Computed values

* hexagonal Sc5Te3 in P6_3/mcm: r²SCAN D(E) averaged from about 0.4 eV below to about 0.4 eV above EF 0.805 states/eV per atom
* La8As3P3N in R-3m, neutral La vacancy (6-fold site), 30-atom cell: r²SCAN D(E) averaged from about 0.4 eV below to about 0.4 eV above EF 0.353 states/eV per atom
* ScAu5 in P-62m, Cd substituting for Au (next to 10 Au and 2 Sc), 1 in 30: LDA D(E) averaged from about 0.4 eV below to about 0.4 eV above EF 0.504 states/eV per atom
* hexagonal AlTaZrC in P6_3mc: HSE06 D(E) averaged from about 0.4 eV below to about 0.4 eV above EF 0.261 states/eV per atom, G_VRH 123.3 GPa, E_Hill 298.2 GPa, c11 339.9 GPa, c12 83.63 GPa, c13 102.7 GPa
* marcasite-type nickel diselenide, Cu dopant on a Ni site (Cu_Ni), 1 in 8: PBEsol D(E) averaged from about 0.4 eV below to about 0.4 eV above EF 0.616 states/eV per atom
* trigonal GaMnMoN in P-3m1, neutral Mo-on-Mn antisite defect (Mo_Mn), 32-atom cell: r²SCAN D(E) averaged from about 0.4 eV below to about 0.4 eV above EF 0.584 states/eV per atom, spin polarization near EF -23.63 %, cell spin magnetic moment 16.5 μ_B, maximum local spin moment 2.748 μ_B
* tetragonal Ga4PtRu2 in I4/mmm: r2SCAN-L D(E) averaged from about 0.4 eV below to about 0.4 eV above EF 0.413 states/eV per atom
* tetragonal Sn2GaSb in I-42d, In dopant on a Ga site (In_Ga), 1 in 8: rev-vdW-DF2 D(E) averaged from about 0.4 eV below to about 0.4 eV above EF 0.107 states/eV per atom
* Fe13Ge3 in Pm-3m: r²SCAN D(E) averaged from about 0.4 eV below to about 0.4 eV above EF 0.648 states/eV per atom, spin polarization near EF -44.86 %, maximum local spin moment 2.813 μ_B
* orthorhombic ReW3S4Se4 in Pmm2: rVV10 D(E) averaged from about 0.4 eV below to about 0.4 eV above EF 0.249 states/eV per atom, spin polarization near EF 4.96 %, maximum local spin moment 0.196 μ_B
* orthorhombic Zn3AuBa2 in Fmmm, neutral missing Au atom (v_Au), 36-atom cell: r²SCAN D(E) averaged from about 0.4 eV below to about 0.4 eV above EF 0.718 states/eV per atom
* TbCoC in P42/mmc, Y substituting for Tb, 25% Y: PBEsol D(E) averaged from about 0.4 eV below to about 0.4 eV above EF 2.226 states/eV per atom, spin polarization near EF -79.76 %, cell spin magnetic moment 19.85 μ_B, maximum local spin moment 5.957 μ_B
* Pt9InSn2 in P4/mmm, Au substituting for Pt (site 3 of 4), 1 in 36: rev-vdW-DF2 D(E) averaged from about 0.4 eV below to about 0.4 eV above EF 0.417 states/eV per atom
* Nb5Ge2Sb in Fmmm, Cd substituting for Sb, 1 in 4: TM D(E) averaged from about 0.4 eV below to about 0.4 eV above EF 0.502 states/eV per atom
* B2 MnPd in Pm-3m, Ag substituting for Pd, 1 in 16: PBEsol D(E) averaged from about 0.4 eV below to about 0.4 eV above EF 0.671 states/eV per atom, cell spin magnetic moment 0.000 μ_B
* trigonal Al5CuTi4 in P3m1: BEEF-vdW D(E) averaged from about 0.4 eV below to about 0.4 eV above EF 0.787 states/eV per atom
* tetragonal CuAu2 in I4/mmm, Pd dopant on an Au site (Pd_Au), 1 in 18: HSE06 (remark: doubtful: the cells may differ in a second way, such as a distortion that only some of them made, so their differences needn't come from the stated change) D(E) averaged from about 0.4 eV below to about 0.4 eV above EF 0.206 states/eV per atom
* rhombohedral MoTi4C4N in R-3m: BLYP D(E) averaged from about 0.4 eV below to about 0.4 eV above EF 0.353 states/eV per atom
* cubic Ir3Ba2O9 in I23, F dopant on an O site (F_O) (site 1 of 2), 1 in 18: BLYP D(E) averaged from about 0.4 eV below to about 0.4 eV above EF 0.542 states/eV per atom
* tetragonal AlMoTa2N2 in P4/nmm: r2SCAN+D3(BJ)-ATM+SOC D(E) averaged from about 0.4 eV below to about 0.4 eV above EF 0.294 states/eV per atom
* Ta2PtNiCu2Al2 in P-4m2: HSEsol D(E) averaged from about 0.4 eV below to about 0.4 eV above EF 0.290 states/eV per atom
* tetragonal GaMnGe in P4/nmm, Cu dopant on a Ga site (Cu_Ga), 1 in 8: PBEsol D(E) averaged from about 0.4 eV below to about 0.4 eV above EF 0.484 states/eV per atom, spin polarization near EF -24.79 %, cell spin magnetic moment 14.96 μ_B, maximum local spin moment 1.992 μ_B
* orthorhombic CoHf2Ge2 in Cmmm, Ni dopant on a Co site (Ni_Co), 1 in 6: HSE06 D(E) averaged from about 0.4 eV below to about 0.4 eV above EF 0.317 states/eV per atom
* trigonal Al3MnSc3Si2 in P31m, Sb dopant on a Si site (Sb_Si), 1 in 6: PBEsol (remark: not the ground state) D(E) averaged from about 0.4 eV below to about 0.4 eV above EF 0.539 states/eV per atom, spin polarization near EF -43.41 %, maximum local spin moment 1.444 μ_B
* tetragonal Cu2Pt3 in P4/m: PBEsol D(E) averaged from about 0.4 eV below to about 0.4 eV above EF 0.939 states/eV per atom
* Mg5Sc3 in Cmmm: LDA D(E) averaged from about 0.4 eV below to about 0.4 eV above EF 0.921 states/eV per atom
* tetragonal AgTi2 in I4/mmm, Y dopant on a Ti site (Y_Ti), 1 in 18: r2SCAN+SOC D(E) averaged from about 0.4 eV below to about 0.4 eV above EF 0.672 states/eV per atom
* orthorhombic Ga4Ca in Fmmm: HSE06 D(E) averaged from about 0.4 eV below to about 0.4 eV above EF 0.182 states/eV per atom
* tetragonal cupric oxide in P4_2/mmc: BEEF-vdW D(E) averaged from about 0.4 eV below to about 0.4 eV above EF 0.576 states/eV per atom
* A15 IrTi3 in Pm-3n, Rh dopant on an Ir site (Rh_Ir), 1 in 8: LDA D(E) averaged from about 0.4 eV below to about 0.4 eV above EF 1.387 states/eV per atom
* trigonal NbTi4HfN6 in P3m1, Sn dopant on a Ti site (Sn_Ti) (site 1 of 4), 1 in 16: HSE06 D(E) averaged from about 0.4 eV below to about 0.4 eV above EF 0.334 states/eV per atom
* trigonal Mn2Cu2Ca3As4 in P-3m1, Bi dopant on an As site (Bi_As) (3-fold site), 1 in 12: r²SCAN D(E) averaged from about 0.4 eV below to about 0.4 eV above EF 0.173 states/eV per atom, cell spin magnetic moment 0.026 μ_B, maximum local spin moment 4.181 μ_B